Q: What does r²SCAN+rVV10 give for Er-doped polar orthorhombic Hf0.5Zr0.5O2 (Pca2₁) with Er on 6.25% of cation sites and charge-compensating vacancies on 1.56% of O sites ((001) film at +2% biaxial strain, one quasi-random Hf15Zr15Er2O63 cell, uniform polarization reversal with oxygen crossing the cation planes, through Pbcm) (remark: this method missed its lab check; real films switch at far lower fields)?
A: The ideal coercive field from the steepest point of the switching energy profile, forward is 16.6 MV/cm and the intrinsic E_c from the steepest slope of the path (backward) is 15.5 MV/cm.